DFT results

Q: What does WC give for CuCdAlS3 in Cm?
A: The average electron effective mass is 0.15 m_0.

Task: estimate the N12 result for SrPdBr6 in R-3.
Answer: average electron effective mass 1.83 m_0

Q: What does DFT-LDA give for Ba2YTaO6 in C2/m?
A: The average electron effective mass is 0.64 m_0.

Task: estimate the r2SCAN+SOC result for BeHg3Te3S in R3m.
Answer: average electron effective mass 0.07 m_0